Task: estimate the r2SCAN meta-GGA result for a FePd4(121) slab [I4/m, No. 87] (remark: on (121), with the saddle 0.52 eV below the gas).
Answer: kinetic barrier to dissociative adsorption of H2S gas with the r2SCAN meta-GGA 0.00 eV

Task: estimate the r2SCAN meta-GGA result for Ba2SrTi2O7 [I4/mmm].
Answer: high-frequency dielectric constant ε_∞ (r2SCAN) 5.06

Task: estimate the r2SCAN meta-GGA result for a Ru4AlGe3(0001) slab [R3, No. 146].
Answer: surface energy γ 2.11 J/m2

Q: What does r2SCAN meta-GGA give for oxygen in an interstitial position in Co14Al [P42/mnm, No. 136]?
A: The volume occupied by a single inserted O atom is 9.6 Å^3 and the change in total cell magnetisation on addition of one oxygen atom is 0.11 μ_B.